rutile TiO2 codoped with 1 B_Ti and 1 F_O per 16 f.u., lowest arrangement found, stress-free, space group P1 / HSE06 on r2SCAN+rVV10 geometries (remark: not checked against measurements; the rutile cell can't hold a distortion that may lower it) / theoretical band gap: 3.54 eV
wurtzite Zn0.67Mg0.33O with Be on 4.17% of the cation sites, stress-free, one quasi-random Zn30Mg16Be2O48 cell, lowest unconstrained path found for polarization reversal in 48 formula units / HSE06 on r2SCAN+rVV10 geometries / theoretical band gap (at the transition state): 3.43 eV
parallel bilayer of CdI2-type ZnCl2 on GaS in AbbA CaB stacking, sites lettered from the bottom, anions in capitals, strained to a common lattice / LDA (remark: not checked against measurements) / theoretical band gap: 2.44 eV
KNbO3 perovskite, (110) film at 0% biaxial strain, space group R3m / DD-PBE0 on r2SCAN+rVV10 geometries (remark: not checked against measurements; one mode may be slightly unstable) / theoretical band gap: 3.75 eV
polar orthorhombic (Pca21) Hf0.5Zr0.5O2 with Ba on 3.12% of the cation sites and compensating vacancies on 1.56% of the O sites, clamped to the polar phase's (111) plane at 0% biaxial strain, in its own lowest orientation, one quasi-random Zr16Hf15BaO63 cell / PBEsol (remark: not checked against measurements) / theoretical band gap (counting any defect levels): 3.79 eV
wurtzite GaN co-doped with Ca (8.33% of cation sites) and Zr (8.33% of cation sites), (0001) film at 0% biaxial strain, one quasi-random Ga40Ca4Zr4N48 cell, uniform polarization reversal through the layered hexagonal structure / HSE06 on r2SCAN+rVV10 geometries / theoretical band gap (at the transition state): 2.73 eV
Li+Ta co-substituted rocksalt AlN (cation-site fractions: 8.33% Li, 8.33% Ta), stress-free, one quasi-random Al40Li4Ta4N48 cell / HSE06 on r2SCAN+rVV10 geometries (remark: this method missed its lab check) / theoretical band gap (counting any defect levels): 2.36 eV
Si/C co-substituted wurtzite Al0.75Sc0.25N (8.33% of cation sites Si, 8.33% of anion sites C), stress-free, one quasi-random Al32Sc12Si4C4N44 cell, uniform polarization reversal through the layered hexagonal structure / HSE06 on r2SCAN+rVV10 geometries / theoretical band gap (at the transition state): 2.63 eV